RbNaNiO2 (C2/m) by PBE+U -> E_f -1.23 eV atom⁻¹
TiRuPtZn (I-4m2), on the lattice of TiCoPtZn by PBEsol -> avg. NN distance rNN 2.589 Å, mean bond length between the Ru site and its 8 nearest neighbours 2.589 Å
C12H4N2Se2 (P-1) by HSE06+D3(BJ) -> electron effective mass 1.65 mₑ
SnZr4C2Sb (P-6m2) by LDA (remark: doubtful: it includes the strain energy of another functional's geometry) -> E_f -0.89 eV atom⁻¹